gaseous RhCp(CO)(py), name: carbonyl(cyclopentadienyl)(pyridine)rhodium by G0W0@ωB97X-D3(BJ)//ωB97X-D3(BJ) (remark: not checked against measurements) => E_B of occupied level 19 (numbered from the HOMO, degenerate levels grouped) 17.1 eV, E_B of occupied level 20 (numbered from the HOMO, degenerate levels grouped) 17.5 eV, E_B of occupied level 21 (numbered from the HOMO, degenerate levels grouped) 17.5 eV, E_B of occupied level 22 (numbered from the HOMO, degenerate levels grouped) 17.6 eV, E_B of occupied level 23 (numbered from the HOMO, degenerate levels grouped) 18.4 eV, E_B of occupied level 24 (numbered from the HOMO, degenerate levels grouped) 21.1 eV